First-principles data

KAu (Fm-3m) was studied in ωB97X, where its calculated E_gap equals 6.1 eV.

Cs4Sn3PbSb4 (P3m1) (-0.8% biaxial strain in the (10-10) plane) was studied in GW (G0W0 from r2SCAN), where its calculated E_gap equals 0.4 eV.

ZrTi2CuO (I4/mcm) (on the lattice of ZrTi2PdO) was studied in r²SCAN, where its calculated E_gap equals 0.0 eV.

Within M06-2X, AlBP2 (Pmn21) is found to have a calculated E_gap of 3.5 eV.

Within HSE, WTaN2 (P3m1) is found to have a calculated E_gap of 0.0 eV.

FeO4 (I-42m) (at 6 GPa) was studied in N12, where its calculated E_gap equals 0.4 eV.

Within MN12-SX, calcite CaCO3 (R-3c) (+0.75% biaxial strain in the (10-10) plane) is found to have a calculated E_gap of 7.0 eV.

Within LDA, Ru2As3Bi (Pm) is found to have a calculated E_gap of 0.0 eV.